Calculated properties

scandium silver arsenide (ScAgAs2), slab cut parallel to the (101) plane, ~11 Å thick, indexed on the ordered crystal's axes, outermost Ag replaced by Cd | DFT-HSE06 (remark: doubtful) | D(E) averaged from about 0.2 eV below to about 0.2 eV above E_F: 0.204 states/eV per atom
Co-Pt compound CoPt3, slab cut parallel to the (111) plane, t ≈ 11 Å, outermost Co atoms replaced with Ti | DFT (LDA) | net magnetic moment μ: 0.39 μ_B/atom
V-Mo-Mn compound V4MoMn5 in P4/mmm, #123, (110) surface plane, 4.0 Å thick film | DFT-r2SCAN (remark: doubtful) | D(E) averaged from about 0.2 eV below to about 0.2 eV above E_F: 1.084 states/eV per atom
manganese aluminum silicide (MnAl6Si2) in P-62m, #189 | SevenNet-0 (machine-learned potential) | compression modulus: 74 GPa